Computed values

Compound; Space group; Method; Remark; CBM effective mass [mₑ]
Ba2PtO4; Pbam; r2SCAN+rVV10; doubtful; 1.78
MgSeO; P213; DFT (LDA); doubtful; 1.06
Cd5S2Se2Te; R3m; hybrid DFT (HSE06); -; 0.13
Cu2Bi2O2SSe; P4mm; PBEsol+D3(BJ); -; 0.23